Calculated properties

We ran DFT (r2SCAN) on W2MoCo3 (space group Pmm2, No. 25) (pressure: 6 GPa) and found that its first-shell Mo bond distance (max.) is 2.908 Å and its volume strain εV is -1.995 %. When LaAl2Si2 (space group P-3m1, No. 164) is calculated with WC, the calculated band-gap energy is 0.00 eV.